Simulation summary

HSE06 (partly with r²SCAN force constants) + T-matrix and Boltzmann transport predicts that a B-on-N substitution in β-Si₃N₄ (2c (on the threefold axis) N site, neutral, B relaxed off the site, averaged over directions) (remark: the same calculation in r2SCAN missed its lab check; this method makes the pure crystal's conductivity far too high; a defect's relative effect may be much too large) has a defect concentration giving ΔκL/κL,0 = −10% at 300 K of 1.5e+19 per cm³ and a defect concentration giving ΔκL/κL,0 = −50% at 300 K of 2.6e+20 per cm³.

PBEsol (partly with r²SCAN force constants) + T-matrix and Boltzmann transport predicts that a Nb-on-Sn substitution in rutile SnO₂ (space group P4₂/mnm) (charge +1, no free-carrier scattering, averaged over directions) (remark: the same calculation in r2SCAN missed its lab check on dopants that give free carriers; the defect's scattering is probably a little low; the change in the bonds probably reaches beyond the atoms calculated) has a defect concentration giving ΔκL/κL,0 = −10% at 300 K of 6.9e+19 per cm³.

PBEsol (partly with r²SCAN force constants) + T-matrix and Boltzmann transport predicts that a vacancy on O's site in β-Ga2O3 (space group C2/m) (threefold (two tetrahedral Ga neighbors) O site, neutral, averaged over directions) (remark: the same calculation in r2SCAN missed its lab check; a lower structure may have been missed; this charge state may not be the stable one) has a defect concentration giving ΔκL/κL,0 = −10% at 300 K of 9.1e+19 per cm³.

PBEsol (partly with r²SCAN force constants) + T-matrix and Boltzmann transport gives interstitial Cu in zinc-blende GaAs (space group F-43m) (charge +1, no free-carrier scattering) (remark: the same calculation in r2SCAN missed its lab check on dopants that give free carriers; the defect's scattering is probably a little low; rough, as an atom is too loosely held to be harmonic; rough, as it relaxed to another structure than r2SCAN's; that move may be an artifact of one k-point) a defect concentration giving ΔκL/κL,0 = −10% at 300 K of 4.3e+18 per cm³ and a defect concentration giving ΔκL/κL,0 = −50% at 300 K of 1.1e+20 per cm³.

PBEsol (partly with r²SCAN force constants) + T-matrix and Boltzmann transport predicts that a Sb-on-B substitution in zinc-blende BN (charge +2, no free-carrier scattering) (remark: the same calculation in r2SCAN missed its lab check on dopants that give free carriers; the defect's scattering is probably a little low; from a small supercell, whose images affect the defect strongly) has a defect concentration giving ΔκL/κL,0 = −10% at 300 K of 2.3e+18 per cm³ and a defect concentration giving ΔκL/κL,0 = −50% at 300 K of 4.6e+19 per cm³.

HSE06 (partly with r²SCAN force constants) + T-matrix and Boltzmann transport gives a F-on-O substitution in GaInZnO₄ (space group R3m) (ordered model, (1 Ga + 3 Zn)-coordinated O site, charge +1, no free-carrier scattering, averaged over directions) (remark: the same calculation in r2SCAN missed its lab check on dopants that give free carriers; the defect's scattering is probably a little low; the real, disordered material conducts heat much less well) a defect concentration giving ΔκL/κL,0 = −10% at 300 K of 6.5e+19 per cm³.

r²SCAN + T-matrix and Boltzmann transport gives an Al-on-C substitution in 4H-SiC (space group P6₃mc) (4H polytype, hexagonal (h) C site, charge +1, 2 unpaired electrons, no free-carrier scattering, averaged over directions) (remark: this method missed its lab check on dopants that give free carriers; the defect's scattering is probably a little low; leaves out scattering by the defect's spin or reorientation) a defect concentration giving ΔκL/κL,0 = −10% at 300 K of 2.1e+18 per cm³ and a defect concentration giving ΔκL/κL,0 = −50% at 300 K of 4.2e+19 per cm³.

HSE06 (partly with r²SCAN force constants) + T-matrix and Boltzmann transport predicts that a vacancy on N's site in wurtzite InN (space group P63mc) (charge +3, no free-carrier scattering, averaged over directions) (remark: the same calculation in r2SCAN missed its lab check on dopants that give free carriers; the defect's scattering is probably a little low; a lower structure may have been missed; this charge state may not be the stable one) has a defect concentration giving ΔκL/κL,0 = −10% at 300 K of 2.5e+18 per cm³ and a defect concentration giving ΔκL/κL,0 = −50% at 300 K of 3.8e+19 per cm³.

PBEsol (partly with r²SCAN force constants) + T-matrix and Boltzmann transport predicts that Ta on Ge's site in zinc-blende GeSi (space group F-43m) (ordered model, charge -1, 2 unpaired electrons, no free-carrier scattering) (remark: the same calculation in r2SCAN missed its lab check on dopants that give free carriers; leaves out scattering by the defect's spin or reorientation; from a small supercell, whose images affect the defect strongly; the real, disordered material conducts heat much less well) has a defect concentration giving ΔκL/κL,0 = −10% at 300 K of 9.9e+17 per cm³ and a defect concentration giving ΔκL/κL,0 = −50% at 300 K of 2.8e+19 per cm³.

r²SCAN + T-matrix and Boltzmann transport gives a S-on-N substitution in wurtzite AlN (charge +1, no free-carrier scattering, averaged over directions) (remark: this method missed its lab check on dopants that give free carriers; the defect's scattering is probably a little low) a defect concentration giving ΔκL/κL,0 = −10% at 300 K of 8.3e+18 per cm³ and a defect concentration giving ΔκL/κL,0 = −50% at 300 K of 1.5e+20 per cm³.

HSE06 (partly with r²SCAN force constants) + T-matrix and Boltzmann transport predicts that Si on Al's site in zinc-blende AlP (space group F-43m) (charge +1, no free-carrier scattering) (remark: the same calculation in r2SCAN missed its lab check on dopants that give free carriers; the defect's scattering is probably a little low) has a defect concentration giving ΔκL/κL,0 = −10% at 300 K of 5.4e+19 per cm³.

r²SCAN + T-matrix and Boltzmann transport gives Hf on C's site in C (space group Fd-3m) (neutral) (remark: this method missed its lab check) a defect concentration giving ΔκL/κL,0 = −10% at 300 K of 6.3e+17 per cm³ and a defect concentration giving ΔκL/κL,0 = −50% at 300 K of 1.1e+19 per cm³.

r²SCAN + T-matrix and Boltzmann transport gives a Ni-on-In substitution in bixbyite In₂O₃ (S6-symmetric In site, charge +1, no free-carrier scattering) (remark: this method missed its lab check on dopants that give free carriers; the defect's scattering is probably a little low; the change in the bonds probably reaches beyond the atoms calculated) a defect concentration giving ΔκL/κL,0 = −10% at 300 K of 1.5e+20 per cm³.

HSE06 (partly with r²SCAN force constants) + T-matrix and Boltzmann transport gives interstitial Cu in wurtzite ZnO (space group P63mc) (charge +1, no free-carrier scattering, averaged over directions) (remark: the same calculation in r2SCAN missed its lab check on dopants that give free carriers; the defect's scattering is probably a little low) a defect concentration giving ΔκL/κL,0 = −10% at 300 K of 1.1e+19 per cm³ and a defect concentration giving ΔκL/κL,0 = −50% at 300 K of 1.9e+20 per cm³.

PBEsol (partly with r²SCAN force constants) + T-matrix and Boltzmann transport predicts that Ti on B's site in cubic BAs (space group F-43m) (neutral, 1 unpaired electron, Ti relaxed off the site, like an interstitial beside a vacancy) (remark: the same calculation in r2SCAN missed its lab check; leaves out scattering by the defect's spin or reorientation; rough, as its electronic state depends on the k-points; sensitive to a small gap between the defect's levels) has a defect concentration giving ΔκL/κL,0 = −10% at 300 K of 2.3e+17 per cm³ and a defect concentration giving ΔκL/κL,0 = −50% at 300 K of 2.3e+18 per cm³.

r²SCAN + T-matrix and Boltzmann transport predicts that a C-on-O substitution in rutile GeO₂ (neutral, averaged over directions) (remark: this method missed its lab check; the change in the bonds probably reaches beyond the atoms calculated) has a defect concentration giving ΔκL/κL,0 = −10% at 300 K of 6.8e+19 per cm³.